Calculated properties

When the 12 non-hydroxyl O atoms (those within 4 Å of the defect) at interstitial H (charge -1; as a hydroxyl; nearest metals In at 2.6 Å, In at 2.7 Å, In at 2.7 Å, In at 2.7 Å and In at 2.7 Å) in amorphous In-Ga-Zn oxide (In:Ga:Zn = 4:1:1) is calculated with r²SCAN (remark: not checked against measurements; a learned potential made the glass; the structure isn't a minimum in HSE06; it may ionize in a larger cell; metals trap two of the electrons, and in HSE06 such forms are almost never as stable as charge +1; without the cell's charged background, about 0.2 eV higher per unit of positive charge), the mean initial-state O 1s binding-energy shift (relative to the same atoms without the defect) is 0.01 eV.
We ran r²SCAN on the 12 O atoms (those within 4 Å of the defect) at an O vacancy (charge +2; the missing O was bonded to 1 In and 2 Ga; nearest metals Ga at 2.0 Å, In at 2.0 Å, Ga at 3.0 Å, Ga at 3.1 Å and Ga at 3.5 Å) in amorphous In-Ga-Zn oxide (In:Ga:Zn = 2:3:1) (remark: not checked against measurements; a learned potential made the glass; without the cell's charged background, about 0.2 eV higher per unit of positive charge) and found that its mean initial-state O 1s binding-energy shift (relative to the same atoms without the defect) is 0.22 eV.
When the 10 O atoms (those within 4 Å of the defect) at an O vacancy holding one H (charge +1; as H on metal; the missing O was bonded to 1 Ga and 2 Zn; nearest metals Ga at 1.8 Å, Zn at 1.9 Å, Zn at 2.4 Å, Zn at 3.3 Å and Zn at 3.6 Å) in gallium zinc oxide (amorphous, 1 Ga per 5 Zn) is calculated with r²SCAN (remark: not checked against measurements; a learned potential made the glass; without the cell's charged background, about 0.2 eV higher per unit of positive charge), the mean initial-state O 1s binding-energy shift (relative to the same atoms without the defect) is 0.26 eV.
We ran r²SCAN on the 14 O atoms (those within 4 Å of the defect) at an O vacancy (charge +2; the missing O was bonded to 1 In and 2 Ga; nearest metals Ga at 1.7 Å, Ga at 2.0 Å, In at 2.5 Å, Ga at 3.0 Å and Ga at 3.0 Å) in indium gallium oxide (amorphous, 1 In per 2 Ga) (remark: not checked against measurements; a learned potential made the glass; without the cell's charged background, about 0.2 eV higher per unit of positive charge) and found that its mean initial-state O 1s binding-energy shift (relative to the same atoms without the defect) is 0.25 eV.
When the 12 O atoms (those within 4 Å of the defect) at an O vacancy holding one H (charge +1; as H on metal; the missing O was bonded to 4 In; nearest metals In at 2.0 Å, In at 2.2 Å, In at 2.2 Å, In at 2.3 Å and Ga at 3.3 Å) in amorphous InGaZnO_x (In/Ga/Zn molar ratio 3/2/1) is calculated with r²SCAN (remark: not checked against measurements; a learned potential made the glass; without the cell's charged background, about 0.2 eV higher per unit of positive charge), the mean initial-state O 1s binding-energy shift (relative to the same atoms without the defect) is 0.22 eV.
We ran r²SCAN on the 14 non-hydroxyl O atoms (those within 4 Å of the defect) at interstitial H (charge +1; as a hydroxyl; nearest metals Zn at 2.2 Å, In at 2.6 Å, In at 2.7 Å, In at 2.7 Å and In at 2.9 Å) in indium zinc oxide (amorphous, 1 In per 1 Zn) (remark: not checked against measurements; a learned potential made the glass; without the cell's charged background, about 0.2 eV higher per unit of positive charge) and found that its mean initial-state O 1s binding-energy shift (relative to the same atoms without the defect) is 0.02 eV.
We ran r²SCAN on the 14 non-hydroxyl O atoms (those within 4 Å of the defect) at interstitial H (charge +1; as a hydroxyl; nearest metals Ga at 2.3 Å, Zn at 2.4 Å, Ga at 2.5 Å, Ga at 2.5 Å and Zn at 2.6 Å) in gallium zinc oxide (amorphous, 2 Ga per 1 Zn) (remark: not checked against measurements; a learned potential made the glass; without the cell's charged background, about 0.2 eV higher per unit of positive charge) and found that its mean initial-state O 1s binding-energy shift (relative to the same atoms without the defect) is 0.17 eV.
We ran r²SCAN on the 11 O atoms (those within 4 Å of the defect) at an O vacancy (charge +2; the missing O was bonded to 2 In and 1 Ga; nearest metals Ga at 2.4 Å, In at 2.4 Å, In at 2.4 Å, Zn at 3.0 Å and In at 3.6 Å) in amorphous InGaZnO_x (In/Ga/Zn molar ratio 1/2/1) (remark: not checked against measurements; a learned potential made the glass; without the cell's charged background, about 0.2 eV higher per unit of positive charge) and found that its mean initial-state O 1s binding-energy shift (relative to the same atoms without the defect) is 0.43 eV.
When the 16 non-hydroxyl O atoms (those within 4 Å of the defect) at an O vacancy holding two H (charge +2; as one H on metal and a hydroxyl; the missing O was bonded to 3 Ga; nearest metals Ga at 1.5 Å, Zn at 2.9 Å, Ga at 3.0 Å, Ga at 3.0 Å and Ga at 3.0 Å) in amorphous InGaZnO_x (In/Ga/Zn molar ratio 1/4/1) is calculated with r²SCAN (remark: not checked against measurements; a learned potential made the glass; includes a lasting rearrangement of the glass; without the cell's charged background, about 0.2 eV higher per unit of positive charge), the mean initial-state O 1s binding-energy shift (relative to the same atoms without the defect) is 0.17 eV.
We ran r²SCAN on the 13 non-hydroxyl O atoms (those within 4 Å of the defect) at interstitial H (charge +1; as a hydroxyl; nearest metals Ga at 2.3 Å, In at 2.5 Å, Ga at 2.8 Å, In at 2.9 Å and Zn at 3.0 Å) in amorphous In-Ga-Zn oxide (In:Ga:Zn = 5:1:3) (remark: not checked against measurements; a learned potential made the glass; includes a lasting rearrangement of the glass; without the cell's charged background, about 0.2 eV higher per unit of positive charge) and found that its mean initial-state O 1s binding-energy shift (relative to the same atoms without the defect) is 0.03 eV.
When the 13 O atoms (those within 4 Å of the defect) at an O vacancy holding one H (charge +1; as H on metal; the missing O was bonded to 3 In; nearest metals In at 2.1 Å, In at 2.2 Å, In at 2.3 Å, In at 3.1 Å and In at 3.2 Å) in non-crystalline In$_{2}$O$_{3}$ is calculated with r²SCAN (remark: not checked against measurements; a learned potential made the glass; without the cell's charged background, about 0.2 eV higher per unit of positive charge), the mean initial-state O 1s binding-energy shift (relative to the same atoms without the defect) is 0.10 eV.
We ran r²SCAN on the 12 non-hydroxyl O atoms (those within 4 Å of the defect) at interstitial H (charge +1; as a hydroxyl; nearest metals Ga at 2.3 Å, Ga at 2.4 Å, Ga at 2.5 Å, Ga at 2.6 Å and Ga at 3.4 Å) in gallium zinc oxide (amorphous, 5 Ga per 1 Zn) (remark: not checked against measurements; a learned potential made the glass; includes a lasting rearrangement of the glass; without the cell's charged background, about 0.2 eV higher per unit of positive charge) and found that its mean initial-state O 1s binding-energy shift (relative to the same atoms without the defect) is 0.15 eV.
When the 14 O atoms (those within 4 Å of the defect) at an O vacancy with one H 2.8 Å away (charge -1; as H on metal; the missing O was bonded to 3 Ga; the metals nearest to the vacant site are Ga at 1.5 Å, Ga at 1.6 Å, Ga at 2.5 Å, Zn at 3.3 Å and Zn at 3.7 Å) in amorphous Ga-Zn oxide (Ga:Zn = 1:2) is calculated with r²SCAN (remark: not checked against measurements; a learned potential made the glass; metals trap two of the electrons, and in HSE06 such forms are almost never as stable as charge +1; without the cell's charged background, about 0.2 eV higher per unit of positive charge), the mean initial-state O 1s binding-energy shift (relative to the same atoms without the defect) is -0.27 eV.
We ran r²SCAN on the 13 O atoms (those within 4 Å of the defect) at an O vacancy holding one H (charge +1; as H on metal; the missing O was bonded to 3 In and 1 Ga; nearest metals Ga at 1.8 Å, In at 2.2 Å, In at 2.3 Å, In at 2.8 Å and Ga at 3.4 Å) in indium gallium oxide (amorphous, 3 In per 1 Ga) (remark: not checked against measurements; a learned potential made the glass; without the cell's charged background, about 0.2 eV higher per unit of positive charge) and found that its mean initial-state O 1s binding-energy shift (relative to the same atoms without the defect) is 0.13 eV.